Simulation summary

r2SCAN+rVV10 run on CsBaAsS4 [Pnma] finished: avg. Bader vol. (Cs) = 36.9 Å³, avg. Bader vol. (Ba) = 26.8 Å³, avg. Bader vol. (As) = 13.6 Å³, avg. Bader vol. (S) = 32.1 Å³
r2SCAN run on Fe2Pd2Pt [Immm, #71] finished: avg. Bader vol. (Fe) = 10.4 Å³, avg. Bader vol. (Pd) = 15.6 Å³, avg. Bader vol. (Pt) = 18.5 Å³
r2SCAN+U run on FrBa2Cr2F11 [I4/mmm, #139] finished: avg. Bader vol. (Fr) = 40.4 Å³, avg. Bader vol. (Ba) = 23.1 Å³, avg. Bader vol. (Cr) = 7.5 Å³, avg. Bader vol. (F) = 14.9 Å³
r2SCAN+rVV10 run on K3Y2BiS6 [C2/m, #12] finished: avg. Bader vol. (K) = 20.7 Å³, avg. Bader vol. (Y) = 14.6 Å³, avg. Bader vol. (Bi) = 21.9 Å³, avg. Bader vol. (S) = 33.0 Å³
r2SCAN run on PtCu2Sn8 [C2/m, #12] finished: avg. Bader vol. (Pt) = 23.1 Å³, avg. Bader vol. (Cu) = 15.7 Å³, avg. Bader vol. (Sn) = 26.6 Å³
r2SCAN run on TaNbC [Pnma, #62] finished: avg. Bader vol. (Ta) = 15.9 Å³, avg. Bader vol. (Nb) = 14.6 Å³, avg. Bader vol. (C) = 11.3 Å³
r2SCAN+rVV10 run on Li2(N2H4)(BH4)2 [P212121, #19] finished: avg. Bader vol. (Li) = 3.4 Å³, avg. Bader vol. (B) = 3.8 Å³, avg. Bader vol. (N) = 14.5 Å³, avg. Bader vol. (H) = 8.1 Å³
r2SCAN run on Ti4O [Pmmm] finished: avg. Bader vol. (Ti) = 15.2 Å³, avg. Bader vol. (O) = 9.8 Å³
r2SCAN+rVV10 run on BiBr11 [P-1, #2] finished: avg. Bader vol. (Bi) = 23.9 Å³, avg. Bader vol. (Br) = 35.8 Å³
r2SCAN run on FrP3O8 [P-3, #147] finished: avg. Bader vol. (Fr) = 41.5 Å³, avg. Bader vol. (P) = 2.7 Å³, avg. Bader vol. (O) = 14.5 Å³
r2SCAN run on La5Ir3In2 [I213, #199] finished: avg. Bader vol. (La) = 24.1 Å³, avg. Bader vol. (Ir) = 31.0 Å³, avg. Bader vol. (In) = 26.2 Å³
r2SCAN run on Zn5SeS4 [I-4m2, #119] finished: avg. Bader vol. (Zn) = 13.4 Å³, avg. Bader vol. (Se) = 29.6 Å³, avg. Bader vol. (S) = 26.3 Å³